DFT results

Nb_Hf in KHfS₂F (space group P2₁/m) was studied in r2SCAN with HSE06 band edges, where its zero-phonon line energy E_ZPL for capture of a hole by the defect with charge 0 equals 1.63 eV, its reorganization energy for hole capture by the q = 0 defect equals 0.64 eV, its average phonon energy ⟨ħω⟩ for hole trapping at a defect of charge 0 equals 34 meV, its Huang–Rhys factor S (lower bound, hole capture, q = 0) equals 18.6, its classical NMP hole-capture barrier (initial charge state 0) equals 0.39 eV and its PL peak position for radiative hole capture by the 0 charge state equals 0.99 eV.